We ran PET-MAD-S 1.6+D3(BJ) (machine-learned potential) on InGaSe2 in R3m and found that its wavenumber of the lowest-lying optical phonon at the Brillouin zone centre (negative if imaginary) is 45.41 cm^-1.

When ordered InTe₀.₅Se₀.₅ in No. 156 is calculated with MACE-MPA-0+D3(BJ) (machine-learned potential), the wavenumber of the lowest-lying optical phonon at the Brillouin zone centre (negative if imaginary) is 15.12 cm^-1.

When Ba₂InGaO₄F₂ in No. 139 is calculated with CHGNet 0.3.0 (machine-learned potential), the wavenumber of the lowest-lying optical phonon at the Brillouin zone centre (negative if imaginary) is -107.8 cm^-1.

When barium antimonate in No. 162 (biaxially strained by -3.6% in the (112̄0) plane) is calculated with GGA-PBEsol, the wavenumber of the lowest-lying optical phonon at the Brillouin zone centre (negative if imaginary) is 100.8 cm^-1, the average ε_∞ is 3.559 and the zero-frequency electronic refractive index (directional average) is 1.887.

When Na₆Cl₅Br in No. 65 (biaxially strained by -0.5% in the (010) plane) is calculated with GGA-PBE, the wavenumber of the lowest-lying optical phonon at the Brillouin zone centre (negative if imaginary) is 61.53 cm^-1, the average ε_∞ is 2.548 and the zero-frequency electronic refractive index (directional average) is 1.596.

When hcp lithium metal in No. 194 ([112̄0]–[11̄00] shear strain: +3.6%) is calculated with PET-OMat-S (machine-learned potential), the wavenumber of the lowest-lying optical phonon at the Brillouin zone centre (negative if imaginary) is 129.4 cm^-1.

When ordered GaP₀.₅As₀.₅ in No. 156 (1.5 GPa) is calculated with GGA-PBE, the wavenumber of the lowest-lying optical phonon at the Brillouin zone centre (negative if imaginary) is 62.78 cm^-1.

We ran GGA-PBEsol on Cs₄HfZrI₁₂ in No. 166 and found that its wavenumber of the lowest-lying optical phonon at the Brillouin zone centre (negative if imaginary) is 12.86 cm^-1.